HfCl4 adsorbed on a full inhibitor layer of trimethoxy(propyl)silane (bound by Si(nPr)(OMe)3 + H* → SiC5H13O2* + CH4O; 2.3 per nm²), less one molecule per cell, on hydroxylated monoclinic ZrO2(-111), with 4.5 bridging OH per nm² (1.33 nm² cell) was studied in rev-vdW-DF2//r²SCAN+rVV10 (remark: not checked against measurements), where its adsorption energy of the intact molecule, negative when bound equals -2.72 eV.
RuO4 adsorbed on a full inhibitor layer of CF3COOH (bound by CF3COOH + OH* → C2O2F3* + H2O; 3.4 per nm²), less one molecule per cell, on a-SiO2 with an OH site density of 4.1 sites/nm² (1.45 nm² cell) was studied in rev-vdW-DF2//r²SCAN+rVV10 (remark: not checked against measurements; one patch of a glass that a learned potential made; the slab has a lower form), where its adsorption energy of the intact molecule, negative when bound equals -0.38 eV.
Tetrakis(dimethylamido)hafnium adsorbed on a full inhibitor layer of bis(dimethylamino)dimethylsilane (bound by SiMe2(NMe2)2 → SiC6H17N2* + ½ H2; 1.9 per nm²) on Ru(0001) (clean surface) (1.57 nm² cell) was studied in optB88-vdW//r²SCAN+rVV10 (remark: not checked against measurements), where its adsorption energy of the intact molecule, negative when bound equals -0.88 eV.
TiCl4 adsorbed on bare Co(0001) (0.84 nm² cell) was studied in optB88-vdW//r²SCAN+rVV10 (remark: not checked against measurements), where its adsorption energy of the intact molecule, negative when bound equals -2.33 eV.
HfI4 adsorbed on a full inhibitor layer of acetylacetone (enol) (bound by Hacac → C5H7O2* + ½ H2; 2.7 per nm²) on W(110) (clean surface) (1.48 nm² cell) was studied in rev-vdW-DF2//r²SCAN+rVV10 (remark: not checked against measurements), where its adsorption energy of the intact molecule, negative when bound equals -0.48 eV.
Within rev-vdW-DF2//r²SCAN+rVV10, bis(ethylcyclopentadienyl)ruthenium adsorbed on a full inhibitor layer of butylphosphonic acid (bound by BuPO3H2 + OH* → PC4H10O3* + H2O; 5.6 per nm²) on native copper oxide modeled as Cu2O(100) with 5.6 bridging OH nm⁻² (1.43 nm² cell) (remark: not checked against measurements; crowded by its periodic images) is found to have an adsorption energy of the intact molecule, negative when bound of -0.46 eV.
Within optB88-vdW//r²SCAN+rVV10, bis(ethylbenzene)molybdenum adsorbed on a full inhibitor layer of butanethiol (bound by BuSH → C4H9S* + ½ H2; 5.9 per nm²), less one molecule per cell, on Mo(110) (clean surface) (1.54 nm² cell) (remark: not checked against measurements; a structure isn't fully relaxed) is found to have an adsorption energy of the intact molecule, negative when bound of -0.86 eV.
Aniline adsorbed on bare a-Al2O3 (1.11 nm² cell) was studied in HSE06-D3(BJ)//r²SCAN+rVV10 (remark: not checked against measurements; one patch of a glass that a learned potential made), where its adsorption energy of the intact molecule, negative when bound equals -1.87 eV.
Within HSE06-D3(BJ)//r²SCAN+rVV10, trichloro(cyclopentadienyl)hafnium adsorbed on a full inhibitor layer of acetic acid (bound by AcOH + NH2* → C2H3O2* + NH3; 4.3 per nm²), less one molecule per cell, on amorphous Si3N4 with surface densities of 4.3 NH2 and 4.3 NH per nm² (1.16 nm² cell) (remark: not checked against measurements; one patch of a glass that a learned potential made; the slab has a lower form) is found to have an adsorption energy of the intact molecule, negative when bound of -1.54 eV.
Bis(ethylcyclopentadienyl)ruthenium adsorbed on a full inhibitor layer of benzenethiol (bound by PhSH → C6H5S* + ½ H2; 2.8 per nm²), less one molecule per cell, on bare (100) face of TiN (1.78 nm² cell) was studied in r²SCAN+rVV10 (remark: not checked against measurements; its electronic state is in doubt), where its adsorption energy of the intact molecule, negative when bound equals -0.91 eV.
Methoxo(methyl)bis(methylcyclopentadienyl)hafnium adsorbed on a full inhibitor layer of ethanol (bound by EtOH → C2H5O* + ½ H2; 4.7 per nm²) on Cu(111) (clean surface) (1.48 nm² cell) was studied in r²SCAN+rVV10 (remark: not checked against measurements), where its adsorption energy of the intact molecule, negative when bound equals -0.64 eV.
Within r²SCAN+rVV10, hexamethyldisilazane adsorbed on amorphous HfO2 with 6.7 OH per nm² (1.19 nm² cell) (remark: not checked against measurements; one patch of a glass that a learned potential made) is found to have an adsorption energy of the intact molecule, negative when bound of -1.11 eV.
Tetrakis(dimethylamido)molybdenum adsorbed on Si(100)-(2×1), with one H on each dimer atom (1.18 nm² cell) was studied in HSE06-D3(BJ)//r²SCAN+rVV10 (remark: not checked against measurements; an electron probably moves on adsorption), where its adsorption energy of the intact molecule, negative when bound equals -0.85 eV.
Bis(ethylcyclopentadienyl)ruthenium adsorbed on a full inhibitor layer of butanethiol (bound by BuSH + OH* → C4H9S* + H2O; 5.2 per nm²) on a-InGaZnO4 with an OH site density of 6.9 sites/nm² (1.16 nm² cell) was studied in optB88-vdW//r²SCAN+rVV10 (remark: not checked against measurements; one patch of a glass that a learned potential made; the slab has a lower form), where its adsorption energy of the intact molecule, negative when bound equals -0.98 eV.